Simulation summary

[a calculation of effective masses (r2SCAN on HSE06's structure, without spin-orbit coupling)] orthorhombic SrCu2GeSe4 (Ama2): direction-averaged hole mass = 1.08 m_e, electron effective mass for density of states calculations = 0.98 m_e, electron effective mass in the lightest direction = 0.43 m_e, m*_e along the heaviest axis = 1.07 m_e, interband spacing to the next-higher band at the electron band edge = 0.75 eV, hole density-of-states effective mass = 1.84 m_e
[r2SCAN+rVV10, averaged at 300 K] trigonal BiZnSeBr3 (P3m1): direction-averaged hole mass = 1.32 m_e
[r2SCAN+D4, averaged at 300 K] orthorhombic dicopper sulfate (Cu2SO4) (Fddd): direction-averaged hole mass = 3.48 m_e
[r2SCAN, averaged at 300 K] tetragonal ordered CdSiSb0.4As1.6 (I-4): direction-averaged hole mass = 0.32 m_e
[r2SCAN, averaged at 300 K] orthorhombic TlOCN (Ima2): direction-averaged hole mass = 0.78 m_e
[r2SCAN+rVV10, averaged at 300 K] hexagonal silicon monoarsenide (SiAs) (P63/mmc): direction-averaged hole mass = 0.339 m_e
[r2SCAN, averaged at 300 K] monoclinic RhTeCl (C2/m): direction-averaged hole mass = 1.34 m_e
[r2SCAN+rVV10, averaged at 300 K] tetragonal indium tin bromide (InSn2Br5) (I4/mcm): direction-averaged hole mass = 1.07 m_e
[r2SCAN+D4, averaged at 300 K] monoclinic TiGeTe6 (C2/m): direction-averaged hole mass = 0.33 m_e
[r2SCAN, averaged at 300 K] orthorhombic potassium copper vanadium selenide (KCu2VSe4) (Ama2): direction-averaged hole mass = 1.161 m_e
[r2SCAN+rVV10, averaged at 300 K] orthorhombic barium copper selenide (BaCu2Se2) (Pnma): direction-averaged hole mass = 0.59 m_e
[a calculation of effective masses (r2SCAN on HSE06's structure, without spin-orbit coupling)] monoclinic sodium metaantimonite (NaSbO2) (C2/c): direction-averaged hole mass = 1.49 m_e, electron effective mass for density of states calculations = 0.53 m_e, electron effective mass in the lightest direction = 0.42 m_e, m*_e along the heaviest axis = 0.73 m_e, interband spacing to the next-higher band at the electron band edge = 1.51 eV, hole density-of-states effective mass = 2.50 m_e
[a calculation of effective masses (r2SCAN on HSE06+D3's structure, without spin-orbit coupling)] AlSiS (R-3m): direction-averaged hole mass = 0.45 m_e, electron effective mass for density of states calculations = 1.84 m_e, electron effective mass in the lightest direction = 0.54 m_e, m*_e along the heaviest axis = 0.68 m_e, interband spacing to the next-higher band at the electron band edge = 0.43 eV, hole density-of-states effective mass = 1.78 m_e
[r2SCAN, averaged at 300 K] Cs2SbI5 (P4/mmm): direction-averaged hole mass = 0.211 m_e
[r2SCAN+rVV10, averaged at 300 K] trigonal lead thorium iodide (PbThI6) (P-31c): direction-averaged hole mass = 0.67 m_e
[r2SCAN+rVV10, averaged at 300 K] brucite MDH: direction-averaged hole mass = 3.93 m_e
[r2SCAN, averaged at 300 K] monoclinic Cd2ZnTeO6 (P21/c): direction-averaged hole mass = 3.94 m_e
[r2SCAN, averaged at 300 K] triclinic rubidium lead oxide (Rb2Pb4O7) (P-1): direction-averaged hole mass = 1.85 m_e
[r2SCAN+rVV10, averaged at 300 K] rhombohedral ordered MnSe0.5S0.5 (R-3m): direction-averaged hole mass = 0.39 m_e
[r2SCAN, averaged at 300 K] rhombohedral GeSe (R3m): direction-averaged hole mass = 0.14 m_e
[r2SCAN+rVV10, averaged at 300 K] anti-Ruddlesden-Popper Ca4Sb2O (I4/mmm): direction-averaged hole mass = 0.47 m_e
[r2SCAN+rVV10, averaged at 300 K] trigonal magnesium manganese arsenide (MgMn2As2) (P-3m1): direction-averaged hole mass = 0.67 m_e
[a calculation of effective masses (r2SCAN on HSE06+D3's structure, without spin-orbit coupling)] monoclinic SiAsH (P21/m): direction-averaged hole mass = 0.44 m_e, electron effective mass for density of states calculations = 0.89 m_e, electron effective mass in the lightest direction = 0.14 m_e, m*_e along the heaviest axis = 10.51 m_e, interband spacing to the next-higher band at the electron band edge = 0.62 eV, hole density-of-states effective mass = 1.21 m_e
[r2SCAN+rVV10, averaged at 300 K] triclinic mercury vanadium oxide (HgVO3) (P-1): direction-averaged hole mass = 1.13 m_e